Simulation summary

Ba2ThP2S in P-3m1 | r²SCAN+rVV10 | crystal density 5.44 g/cc | energy relative to competing phases 9 meV/atom | cohesive energy 5.36 eV/atom
Cu2IrO3 in C2/m | r²SCAN+rVV10 | crystal density 8.74 g/cc | energy relative to competing phases 126 meV/atom | cohesive energy 4.72 eV/atom | electronic DOS g(E_F) 0.30 per eV per atom
NaMoS2 in P-1 | r2SCAN | crystal density 4.39 g/cc | cohesive energy 4.22 eV/atom
Sc4FeOsTl2 in P4/mmm | r2SCAN | crystal density 8.80 g/cc | energy relative to competing phases 56 meV/atom | cohesive energy 4.47 eV/atom | electronic DOS g(E_F) 0.50 per eV per atom
KCr3O8 in P-3m1 | r²SCAN+U | crystal density 2.98 g/cc
NaW2O6 in Fm-3m | r2SCAN | crystal density 7.18 g/cc | energy relative to competing phases 1 meV/atom | cohesive energy 6.12 eV/atom | electronic DOS g(E_F) 0.15 per eV per atom
bismuth oxide (Bi2O3) in P4/nmm | optB86b-vdW | crystal density 9.80 g/cc | energy relative to competing phases 95 meV/atom [experiment: Bi2O3 (α, P21/c): density = 9.2 g/cm³ (directly measured density)]
CsMnF2 in P4/mmm | r²SCAN+U | crystal density 4.58 g/cc